| crystal | symmetry | system | functional | remark | result |
|---|---|---|---|---|---|
| Sn8SSe5Te2 | Pm | - | rev-vdW-DF2 | - | orientationally averaged effective hole mass (harmonic average) 0.335 m_e |
| PbSnI6 | R3 | - | DFT (LDA) | - | orientationally averaged effective hole mass (harmonic average) 0.973 m_e |
| Mg2Zn5CdO8 | P1 | - | DFT-PBEsol | - | orientationally averaged effective hole mass (harmonic average) 0.662 m_e; alloy formation enthalpy from the Cmc21 parent compounds MgZn3O4 and MgCd3O4 10.94 meV per atom |
| ZnSnAsP | Cc | - | DFT-r2SCAN | - | orientationally averaged effective hole mass (harmonic average) 0.147 m_e; highest zone-center phonon frequency of the computed cell 334.2 cm^-1; alloy formation enthalpy from the I-42d parent compounds ZnSnAs2 and ZnSnP2 2.403 meV per atom |
| Ti2CO2 | I-4m2 | - | optB88-vdW | - | orientationally averaged effective hole mass (harmonic average) 3.754 m_e |
| Hf3ZrSe8 | P-3m1 | sheet, 2 layers | r2SCAN+rVV10 | - | orientationally averaged effective hole mass (harmonic average) 0.196 m_e |
| GaAlSb2 | Cm | - | DFT-PBE | - | orientationally averaged effective hole mass (harmonic average) 0.075 m_e; Hill shear modulus 29.03 GPa; Young's modulus (Voigt–Reuss–Hill average) 72.28 GPa |
| beta-GaS | P63/mmc | nanosheet, 2 layers | r2SCAN+D3(BJ)-ATM | doubtful | orientationally averaged effective hole mass (harmonic average) 4.491 m_e |
| SnSiGe2O8 | P2/m | - | DFT-PBE | - | orientationally averaged effective hole mass (harmonic average) 1.492 m_e; Hill shear modulus 120.4 GPa; Young's modulus (Voigt–Reuss–Hill average) 302.8 GPa; highest zone-center phonon frequency of the computed cell 813.7 cm^-1; alloy formation enthalpy from the P2/m parent compounds SnSi3O8 and SnGe3O8 11.89 meV per atom |
| HgIn2S4 | Fd-3m | - | SCAN | - | orientationally averaged effective hole mass (harmonic average) 0.860 m_e |
| ZrGeSi4N8 | Pm | - | GFN1-xTB (tight binding) | doubtful: it relaxed to a cell whose proportions differ from the given one's by over 8% | orientationally averaged effective hole mass (harmonic average) 2.893 m_e; Hill shear modulus 44.77 GPa; Young's modulus (Voigt–Reuss–Hill average) 121.1 GPa; highest zone-center phonon frequency of the computed cell 973.1 cm^-1; alloy formation enthalpy from the Pm parent compounds GeSi2N4 and ZrSi2N4 -203.3 meV per atom; Poisson's ratio νH in the Hill approximation 0.352 |
| In2AsO5 | P-1 | - | DFT-PBE | doubtful | orientationally averaged effective hole mass (harmonic average) 1.877 m_e |
| Sb2Te3 | R-3m | nanosheet, 1 layer | DFT-r2SCAN | - | orientationally averaged effective hole mass (harmonic average) 0.209 m_e |
| ScInGa2Al4N8 | I4mm | - | DFT-PBE | doubtful: the gap is so narrow that the bands may be inverted | orientationally averaged effective hole mass (harmonic average) 0.547 m_e |
| Cs5Ca2As3 | I4/mmm | - | RPBE | - | orientationally averaged effective hole mass (harmonic average) 0.615 m_e |
| InBGa4Al6Sb12 | Cm | - | DFT-PBEsol | - | orientationally averaged effective hole mass (harmonic average) 0.116 m_e; alloy formation enthalpy from the Cm parent compounds InGa2Al3Sb6 and BGa2Al3Sb6 3.126 meV per atom |
| CdInAlO4 | R3m | - | PBE+D3 | - | orientationally averaged effective hole mass (harmonic average) 2.686 m_e |
| PbSrSn2O6 | P4/mmm | - | mBJ | doubtful | orientationally averaged effective hole mass (harmonic average) 1.547 m_e |
| Sn3SSe5 | P31m | - | r2SCAN+rVV10 | - | orientationally averaged effective hole mass (harmonic average) 1.071 m_e |
| Pb2Al3GaO8 | P1 | - | DFT (LDA) | doubtful | orientationally averaged effective hole mass (harmonic average) 1.387 m_e |
| Li4ZnCdCl8 | F-43m | - | SCAN | doubtful | orientationally averaged effective hole mass (harmonic average) 1.091 m_e |
| SnGePCl | Pmn21 | - | rev-vdW-DF2 | - | orientationally averaged effective hole mass (harmonic average) 0.461 m_e |
| Mg2TeSe | R-3m | - | mBJ | - | orientationally averaged effective hole mass (harmonic average) 0.381 m_e |
| Al3AsN2 | Cmc21 | - | BLYP | - | orientationally averaged effective hole mass (harmonic average) 0.967 m_e |